Calculated properties

| crystal | symmetry | functional | remark | energy of mixing from Al2BNP2 and Al2BNAs2 in the Cm structure [meV/atom] |
|---|---|---|---|---|
| Al₂AsBNP | Cm, No. 8 | HSE06 | - | -4.884 |
| Al₄AsB₂N₂P₃ | P1, No. 1 | LAK | doubtful: it includes the strain energy of another functional's geometry | -2.386 |